Computed values

- CuRh$_{3}$(10$\bar{1}$0) (space group R$\bar{3}$m, No. 166), 7.7 Å thick layer: r2SCAN mean distance to the nearest neighbour 2.562 Å, distance between the film's outermost nuclei 6.854 Å, shortest distance between two atoms 2.475 Å
- CCr$_{2}$N$_{3}$Ti$_{2}$(11$\bar{2}$0) (space group R$\bar{3}$m, No. 166), 4.4 Å thick layer: PBEsol mean distance to the nearest neighbour 1.979 Å, distance between the film's outermost nuclei 3.090 Å, shortest distance between two atoms 1.891 Å
- Al$_{2}$CoRh(110) (space group Fm$\bar{3}$m, No. 225), 4.1 Å thick layer: r2SCAN mean distance to the nearest neighbour 2.473 Å, distance between the film's outermost nuclei 2.103 Å, shortest distance between two atoms 2.459 Å
- Ga$_{2}$Hf(100) (space group Cmmm, No. 65), 3.9 Å thick layer: r2SCAN mean distance to the nearest neighbour 2.793 Å, distance between the film's outermost nuclei 2.549 Å, shortest distance between two atoms 2.714 Å
- Br$_{5}$SbSr$_{4}$(010) (space group C2/m, No. 12), 4.6 Å thick layer: r2SCAN mean distance to the nearest neighbour 2.999 Å, distance between the film's outermost nuclei 2.945 Å, shortest distance between two atoms 2.896 Å
- CuZn$_{8}$(110) (space group I4/mmm, No. 139), 11.4 Å thick layer: r2SCAN mean distance to the nearest neighbour 2.644 Å, distance between the film's outermost nuclei 9.409 Å, shortest distance between two atoms 2.624 Å
- Mo$_{2}$NbTa(010) (space group Cmm2, No. 35), 11.4 Å thick layer: r2SCAN mean distance to the nearest neighbour 2.718 Å, distance between the film's outermost nuclei 9.274 Å, shortest distance between two atoms 2.670 Å
- PdTaF6 (space group C2/m), sheet, 2 layers: r2SCAN+D3(BJ) mean distance to the nearest neighbour 1.942 Å, height between the outermost atoms 7.181 Å, mean spacing of the layers 3.846 Å
- C$_{3}$Hf$_{2}$Nb(10$\bar{1}$0) (space group P$\bar{3}$m1, No. 164), 5.6 Å thick layer: r2SCAN mean distance to the nearest neighbour 2.096 Å, distance between the film's outermost nuclei 4.280 Å, shortest distance between two atoms 2.031 Å
- Al$_{4}$InP$_{3}$Sb$_{2}$(11$\bar{2}$0) (space group R3m, No. 160), 4.1 Å thick layer: HSE06 mean distance to the nearest neighbour 2.382 Å, distance between the film's outermost nuclei 3.017 Å, shortest distance between two atoms 2.286 Å
- CsCl-type CaHg(110), 15.8 Å thick layer: r2SCAN mean distance to the nearest neighbour 3.222 Å, distance between the film's outermost nuclei 13.37 Å, shortest distance between two atoms 3.187 Å
- V3Mo (space group Cmcm), (010) surface, 12.6 Å film: r2SCAN mean distance to the nearest neighbour 2.510 Å, distance between the film's outermost nuclei 10.57 Å, shortest distance between two atoms 2.461 Å
- Al$_{3}$Cu$_{2}$Ta$_{3}$(11$\bar{2}$0) (space group P3m1, No. 156), 6.5 Å thick layer: r2SCAN mean distance to the nearest neighbour 2.569 Å, distance between the film's outermost nuclei 4.620 Å, shortest distance between two atoms 2.438 Å
- Sb$_{2}$Sc$_{3}$Te(010) (space group C2/m, No. 12), 12.3 Å thick layer: r2SCAN mean distance to the nearest neighbour 2.892 Å, distance between the film's outermost nuclei 10.78 Å, shortest distance between two atoms 2.828 Å
- MgSbZr, (001) thin film, film thickness ~7 Å, plane indexed on the ordered lattice, Zn replacing the outermost Mg atoms: PBEsol mean distance to the nearest neighbour 2.922 Å, height between the outermost atoms 4.381 Å, distance from a replaced site to the nearest atom of the rest of the film 2.848 Å
- BaAg2VS4 (space group I222), (010) surface, 10.5 Å film: PBEsol mean distance to the nearest neighbour 2.380 Å, distance between the film's outermost nuclei 10.19 Å, shortest distance between two atoms 2.171 Å